DFT results

CdSrO2 in #62, in the unit cell of SrZnO2
functional: DD-RSH-CAM
calculated lowest direct bandgap: 3.419 eV

GaCdCuS3 in #8
functional: PBEsol
calculated lowest direct bandgap: 0.234 eV